DFT results

With mBJ, we obtain for ceria (CeO₂) (Fm-3m, no. 225) an orientationally averaged effective hole mass (harmonic average) of 1.615 m_e.
With PBEsol, we obtain for chalcopyrite ZnGeP₂ an orientationally averaged effective hole mass (harmonic average) of 0.184 m_e. Experimentally, ZnGeP2 (I-42d) has a hole mass of 0.5 m_e (chalcopyrite).
Calculations on the cesium copper sulfide CsCuS₂ (Cmcm, no. 63) with PBEsol yield an orientationally averaged effective hole mass (harmonic average) of 2.123 m_e.
With PBE, we obtain for BaCdAsF (P4/nmm, no. 129) an orientationally averaged effective hole mass (harmonic average) of 0.373 m_e.
Calculations on Ge₄S₂TeSe (Pm, no. 6) (2 + 2 superlattice) with PBEsol (remark: doubtful: the gap is so narrow that the bands may be inverted) yield an orientationally averaged effective hole mass (harmonic average) of 0.087 m_e.
Calculations on CdHgZn2Se2Te2 (Pmm2) (1 + 1 superlattice) with mBJ (remark: doubtful) yield an orientationally averaged effective hole mass (harmonic average) of 0.303 m_e.
With LDA, we obtain for AlInPAs (R3m, no. 160) an orientationally averaged effective hole mass (harmonic average) of 0.165 m_e.
With PBE, we obtain for CuAu-type GaInP₂ an orientationally averaged effective hole mass (harmonic average) of 0.145 m_e.
With rSCAN, we obtain for HfZrGeSiO₈ (I-4, no. 82) (1 + 1 superlattice) (remark: doubtful) an orientationally averaged effective hole mass (harmonic average) of 1.533 m_e.
With WC, we obtain for AlBN₂ (P3m1, no. 156) an orientationally averaged effective hole mass (harmonic average) of 0.821 m_e.
With LDA, we obtain for K₂PtSeS (Pmmn, no. 59) (2 + 2 superlattice) an orientationally averaged effective hole mass (harmonic average) of 1.354 m_e.
With PBE, we obtain for Mg2Zn2S3Se (Cm) (4 + 4 superlattice) (remark: doubtful) an orientationally averaged effective hole mass (harmonic average) of 0.549 m_e.
Calculations on KTlTeCl₆ (R-3m, no. 166) (2 + 2 superlattice) with r2SCAN yield an orientationally averaged effective hole mass (harmonic average) of 2.221 m_e.
Calculations on the scandium yttrium gallium nitride ScY₂GaN₄ (R-3m, no. 166) with PBEsol yield an orientationally averaged effective hole mass (harmonic average) of 0.548 m_e.
With PBEsol+D3(BJ), we obtain for K2ClBr (R-3m) an orientationally averaged effective hole mass (harmonic average) of 1.465 m_e.
With PBEsol, we obtain for the indium scandium aluminum oxide InSc₂AlO₆ (R3, no. 146) an orientationally averaged effective hole mass (harmonic average) of 1.598 m_e.
With PBE+D3(BJ), we obtain for GeS₂ (Ibam, no. 72) an orientationally averaged effective hole mass (harmonic average) of 1.722 m_e.
Calculations on LiBiTiSnO6 (R3) (1 + 1 superlattice) with LDA yield an orientationally averaged effective hole mass (harmonic average) of 1.386 m_e.
With rev-vdW-DF2, we obtain for WMoSe2S2 (P-6m2) (2 + 2 superlattice) an orientationally averaged effective hole mass (harmonic average) of 0.754 m_e.
Calculations on delafossite ScAgO2 (R-3m) with PBE (remark: doubtful) yield an orientationally averaged effective hole mass (harmonic average) of 0.685 m_e.
Calculations on Ca₂Mg₂As₂IBr (Pmm2, no. 25) (1 + 1 superlattice) with GLLB-SC yield an orientationally averaged effective hole mass (harmonic average) of 1.801 m_e.
Calculations on the gallium aluminum phosphide GaAlP₂ (P3m1, no. 156) with GLLB-SC yield an orientationally averaged effective hole mass (harmonic average) of 0.371 m_e.
With PBE+D3(BJ), we obtain for Sb2STeI2 (Pmn21) an orientationally averaged effective hole mass (harmonic average) of 0.733 m_e.
With LDA, we obtain for Sc2TaNbO8 (P-1) (2 + 2 superlattice) (remark: doubtful) an orientationally averaged effective hole mass (harmonic average) of 2.400 m_e.